Calculated properties

Q: What does r²SCAN+rVV10 give for CaMg5As4 in #164?
A: The V/N is 22.0 Å3/atom.

Task: estimate the r²SCAN+D3(BJ) result for boron monoselenide (BSe) in #166 ((0001) in-plane biaxial strain of -0.8%) (remark: without LO-TO splitting).
Answer: highest Γ-point phonon frequency 1046 cm⁻¹

Task: estimate the PET-OMat-S (machine-learned potential) result for C7Ge4Si in #156 (remark: doubtful: the cell is unstable against strain in DFT).
Answer: C44 4.38 GPa and Hill-averaged Poisson ratio 0.342

Task: estimate the HSE06 hybrid DFT result for YCuTl5 in #123.
Answer: K0 48 GPa